{"compound": "Ca3AlO", "space_group": "Pm-3m", "system": "Fe substituting for Al, 25% Fe", "method": "DFT-r2SCAN", "density of states within about 0.4 eV of the Fermi level [states/eV per atom]": 0.468, "spin polarisation near the Fermi level [%]": 1.72, "net spin moment of the cell [μB]": 5.753, "largest spin moment on one atom [μB]": 3.599}
{"compound": "full-Heusler GaCo₂Ti", "system": "Nb at the Ti position (Nb(Ti)), 1 out of 8", "method": "MACE-MPA-0 (machine-learned potential)", "substitution energy [eV]": 0.88}
{"compound": "Cu₃Ni₇(110) surface", "space_group": "C2/m", "system": "10.1 Å thick film", "method": "DFT-PBEsol", "net magnetic moment [μB per atom]": 0.36}
{"compound": "TiTe₂", "space_group": "R3̄m", "system": "neutral Te on the Ti site (Te(Ti)), 36-atom supercell, Ti-rich conditions", "method": "MACE-MPA-0 (machine-learned potential)", "remark": "doubtful: it includes the strain energy of another functional's geometry", "formation energy [eV]": 3.84}
{"compound": "Nb3WC4", "space_group": "R-3m", "system": "Ta substituting for W, 1 in 4", "method": "AM05", "remark": "doubtful: it includes the strain energy of another functional's geometry", "substitution energy [eV]": -1.68}
{"compound": "AlIn₃As₄(112̄0) surface", "space_group": "P3m1", "system": "10.5 Å thick film", "method": "optPBE-vdW", "electron affinity [eV]": 4.31}
{"compound": "PdMnP(100) surface", "space_group": "P4/nmm", "system": "9.1 Å thick film", "method": "HSE12s", "work function [eV]": 4.33}
{"compound": "SrSn5", "space_group": "Immm", "system": "(010) surface, 6.9 Å film", "method": "DFT-r2SCAN", "remark": "doubtful", "density of states within about 0.2 eV of the Fermi level [states/eV per atom]": 0.489}
{"compound": "Hg₃AsS₄Br", "space_group": "P6₃mc", "system": "Tl at the Hg position (Tl(Hg)), 1 out of 12", "method": "DFT-HSE06", "remark": "doubtful: it includes the strain energy of another functional's geometry", "substitution energy [eV]": 0.65}
{"compound": "Rh₃BaGe₂", "space_group": "Imma", "system": "As at the Ge position (As(Ge)), 1 out of 12", "method": "DFT-PBEsol", "density of states within about 0.4 eV of the Fermi level [states/eV per atom]": 0.378}
{"compound": "Sb₂SeTe₂", "space_group": "P2/m", "system": "2D sheet, N = 3 layers", "method": "rVV10", "electron affinity [eV]": 4.88}
{"compound": "SnGe₂N₄", "space_group": "I4̄2d", "system": "Bi at the Sn position (Bi(Sn)), 1 out of 4", "method": "mBEEF", "net spin moment of the cell [μB]": 0.926, "largest spin moment on one atom [μB]": 0.147}
{"compound": "In₄PSb₃(112̄0) surface", "space_group": "R3m", "system": "6.7 Å thick film", "method": "DFT-PBEsol", "surface energy [J/m²]": 0.47}
{"compound": "Sn4Si3Ge5", "space_group": "Cm", "system": "Ga substituting for Sn (site 2 of 4), 6.25% Ga", "method": "DFT (LDA)", "density of states within about 0.4 eV of the Fermi level [states/eV per atom]": 0.100}
{"compound": "CrMo₃(110) surface", "space_group": "P4/mmm", "system": "8.7 Å thick film", "method": "DFT-r2SCAN", "mean distance to the nearest neighbour [Å]": 2.549, "distance between the film's outermost nuclei [Å]": 6.521, "shortest distance between two atoms [Å]": 2.446}
{"compound": "Pb₄O₂SBr₂(010) surface", "space_group": "C2/m", "system": "6.1 Å thick film", "method": "DFT (LDA)", "ionization potential [eV]": 5.17}